{"formula": "BiGeTe3", "sg": "P-31m, #162", "case": "free-standing 2D crystal, 1 layer thick", "xc": "r2SCAN+D3(BJ)", "IP [eV]": 5.45}
{"formula": "Heusler HfPd2Sn(110) surface", "case": "9.2 Å thick film", "xc": "MACE-MPA-0 (machine-learned potential)", "surface energy per unit area [J/m²]": 1.08}
{"formula": "In2S3(010) surface", "sg": "Fddd, #70", "case": "5.4 Å thick film", "xc": "r2SCAN", "IP [eV]": 6.55}
{"formula": "As8Cd4GeSn3", "sg": "C2, #5", "xc": "optB86b-vdW", "remark": "doubtful: it includes the strain energy of another functional's geometry", "E_form [eV/atom]": -0.07}
{"formula": "Au3Ni4(100) surface", "sg": "I4/mmm, #139", "case": "6.9 Å thick film", "xc": "r2SCAN", "total magnetic moment per atom [μB/atom]": 0.46}
{"formula": "Hf3O8Sr2", "sg": "C2/m, #12", "case": "Se atom occupying an O lattice site (site 2 of 3), 1 of 16 replaced", "xc": "DD-RSH-CAM", "theoretical widest gap in the density of states around EF [eV]": 6.046, "theoretical energy separation between the highest filled and lowest empty states [eV]": 6.046}
{"formula": "GaSe2Y(11-20) surface", "sg": "R-3m, #166", "case": "8.1 Å thick film", "xc": "HSE06", "IP [eV]": 4.57}
{"formula": "In4SSe3", "sg": "P2/m, #10", "xc": "LDA", "remark": "doubtful: it includes the strain energy of another functional's geometry", "E_form [eV/atom]": -0.49}